{"compound": "Al5BN6", "space_group": "R3", "system": "under uniaxial strain of +2.4% in the [0001] direction", "method": "HSE06@PBE", "computed smallest direct gap [eV]": 5.718}